Calculated properties

[HSE06+D3] CrS2 (chromium disulfide) (R3m), isolated sheet, 2-layer slab: conduction-band effective mass = 0.66 m₀
[r2SCAN meta-GGA] GaAl7As8 (Pmm2) (remark: doubtful): conduction-band effective mass = 0.34 m₀
[DFT (PBEsol)] K4LiAg3Se4 (I-42m): conduction-band effective mass = 0.16 m₀
[HSE06 hybrid DFT] Rb2PdH2 (I4/mmm): conduction-band effective mass = 0.36 m₀
[mBEEF] Cu2HfSe3 (P21/m): conduction-band effective mass = 0.53 m₀
[DFT (PBEsol)] Rh4P4Se3S (R3) (remark: doubtful): conduction-band effective mass = 1.06 m₀
[HSE06 hybrid DFT] CuAuInAlTe4 (I-4): conduction-band effective mass = 0.09 m₀
[DFT (PBEsol)] KLiTa2O6 (R3): conduction-band effective mass = 0.84 m₀
[TASK] Cu2Ga2TeS3 (C2): conduction-band effective mass = 0.20 m₀
[r2SCAN meta-GGA] In5P3S3 (Pmm2): conduction-band effective mass = 0.15 m₀
[mBJ] Ba3SrMg2Si4O14 (Cm): conduction-band effective mass = 0.56 m₀
[vdW-DF2] CuBiO2 (C2/m): conduction-band effective mass = 0.42 m₀